Calculated properties

Compound & System & Method & Remark & Result \\
\hline
a-HfO$_{2}$ slab with 6.7 surface OH per nm² & reaction O-H* + Hf(NMe2)4 → O-Hf(NMe2)3* + HNMe2 (Hf(NMe2)4 = tetrakis(dimethylamido)hafnium) at a full inhibitor layer of dichlorodimethylsilane (bound by SiMe2Cl2 + H* → SiC2H6Cl* + HCl; 3.3 per nm²), less one molecule per cell,, surface cell area 1.19 nm², p = 10 Pa & transition-state theory on optB88-vdW//r2SCAN+rVV10 & not checked against measurements; one patch of a glass that a learned potential made; the top may be a constrained point on the way into the layer; with estimated vibrations & Arrhenius activation energy of the reaction from the adsorbed state (250 °C) 0.48 eV; log10 of the rate constant of the reaction from the adsorbed state in s⁻¹ (250 °C) 4.1; log10 of the reverse rate constant in s⁻¹ (250 °C) 6.9; log10 of the reaction probability per collision (250 °C) -6.6 \\
clean (100) surface of TiN & reaction RuCpEt(CO)2 → Ru(C5H5)(CO)2* + Et* (RuCpEt(CO)2 = dicarbonyl(cyclopentadienyl)(ethyl)ruthenium) at a full inhibitor layer of butanethiol (bound by BuSH → C4H9S* + ½ H2; 5.6 per nm²), less one molecule per cell,, slab cell with a surface area of 1.78 nm² & r2SCAN+rVV10 & not checked against measurements; from a constrained structure, not a true saddle; its electronic state is in doubt; the inhibitors move aside, over an unknown barrier; the reference layer relaxed to a lower form & activation barrier (from the adsorbed state) 3.90 eV \\